DFT results

Q: What does r²SCAN give for WTi3N6 [P-1]?
A: The heat of formation is -1.20 eV atom⁻¹.

Q: What does r²SCAN give for Nb2TiSrN5 [Cmcm]?
A: The cell volume per atom is 13.1 Å³/atom.

Q: What does r²SCAN+rVV10 give for ScSiBi4 [P2_1/m]?
A: The net magnetic moment μ is 0.00 μB per atom.

Task: estimate the r²SCAN result for a CaBaSi(10-10) slab [P-62m].
Answer: work function φ 1.93 eV

Q: What does r²SCAN give for the (102) surface of Sc2RhIr11Sn2B2 [P4/mmm]?
A: The work function φ is 5.19 eV.

Q: What does r²SCAN+rVV10 give for TiGeNbTe4 [P-1]?
A: The largest local moment is 0.37 Bohr magnetons, the magnetisation μ_0M is 0.00 T, the magnitude of the spin polarisation of the Fermi-level density of states is 0.00 % and the ferromagnetic stabilization energy relative to the lowest competing magnetic order is -7 meV per magnetic atom.

Q: What does the relaxation of a second structure type (r²SCAN) give for zinc-blende CoO?
A: The ΔE_g (DFT, original phase → rock salt) is 0.21 eV and the change in volume ΔV/V_0 upon conversion to the B1 (rock salt) phase is -17.0 %.

Task: estimate the r²SCAN result for a Co3Mn2Si(001) slab [Cmmm].
Answer: E_surf 2.41 J/m²

Q: What does r²SCAN give for NaSn [R-3m]?
A: The ρ is 3.94 g/cm3, the E_compound − E_competing phases is 66 meV atom⁻¹, the cohesion energy is 2.37 eV atom⁻¹ and the DOS at the Fermi level is 0.14 per eV per atom.

Q: What does r²SCAN give for NbTiYCaO6 [Cc]?
A: The heat of formation is -3.27 eV atom⁻¹.

Q: What does r²SCAN+DMFT at 600 K with a fixed double counting, paramagnetic give for NbV2Ga [P42/mmc] (double counting: fixed, bands: r2scan, kelvin: 600)?
A: The E_g (DMFT, paramagnetic) is 0.0 eV, the m*/m_DFT from DMFT is 1.39, the γ_DMFT per f.u. is 21.9 mJ/(mol K²), the largest long-lived local moment along one axis in paramagnetic DMFT is 0.50 Bohr magnetons and the largest DMFT instantaneous on-site magnetic moment (z component) is 1.92 Bohr magnetons.

Task: estimate the r²SCAN+rVV10 result for NiMnTiHfSi2 [P2_1/m].
Answer: heat of formation -0.79 eV atom⁻¹

Q: What does r²SCAN give for FeMnHoSi2 [Cccm] (remark: 4f moments left out)?
A: The net magnetic moment μ is 0.00 μB per atom.

Task: estimate the r²SCAN result for TiMn2Rh [P4/mmm].
Answer: heat of formation -0.40 eV atom⁻¹

Q: What does r²SCAN give for MgB12H9 [Cm]?
A: The cell volume per atom is 11.7 Å³/atom.

Task: estimate the r²SCAN result for CoVB4 [R-3m].
Answer: heat of formation -0.41 eV atom⁻¹

Task: estimate the r²SCAN result for a Co4Fe3(11-1) slab [C2/m].
Answer: work function φ 4.13 eV

Task: estimate the r²SCAN result for a Mn3Mg2O8(01-12) slab [R-3m].
Answer: E_surf 1.11 J/m²

Task: estimate the GW (G₀W₀@r²SCAN) result for SiBOF5 [P21/m].
Answer: theoretical electronic band gap 12.65 eV

Task: estimate the r²SCAN+rVV10 result for ThTe2 [P-3m1].
Answer: ρ 6.74 g/cm3, E_compound − E_competing phases 79 meV atom⁻¹ and cohesion energy 5.13 eV atom⁻¹

Q: What does r²SCAN+rVV10 give for W3RhP2 [P21/m]?
A: The ρ is 13.93 g/cm3, the E_compound − E_competing phases is 223 meV atom⁻¹, the cohesion energy is 6.56 eV atom⁻¹ and the DOS at the Fermi level is 0.58 per eV per atom.

Task: estimate the r²SCAN result for a SbSI(201) slab [Pnma].
Answer: E_surf 0.09 J/m²

Q: What does HSEsol give for Nb3Tl2Br9 [C2/m]?
A: The heat of formation is -1.05 eV atom⁻¹.

Q: What does r²SCAN give for AlOs3Tc4 [P-6m2]?
A: The net magnetic moment μ is 0.00 μB per atom.